- Ga$_{6}$P$_{2}$AsSb$_{3}$ (Pm, #6): GGA-PBEsol length of lattice vector a 7.120 Å, b lattice parameter 4.114 Å, c-axis lattice parameter 10.07 Å
- WSTe (Pm, #6): PBE+D3(BJ) length of lattice vector a 5.894 Å, b lattice parameter 3.309 Å, c-axis lattice parameter 13.13 Å, density 8.908 g cm⁻³, mean nearest-neighbour distance 2.538 Å, β angle of the conventional unit cell 90.29 degrees
- ordered CdS$_{0.5}$Se$_{0.5}$ (R3m, #160): GGA-PBEsol length of lattice vector a 4.212 Å, c-axis lattice parameter 20.68 Å, density 5.266 g cm⁻³, mean nearest-neighbour distance 2.553 Å, shortest interatomic distance d$_{min}$ 2.524 Å
- Al$_{3}$CoTi$_{2}$ (Pmm2, #25): GGA-PBEsol length of lattice vector a 3.838 Å, b lattice parameter 3.919 Å, c-axis lattice parameter 11.51 Å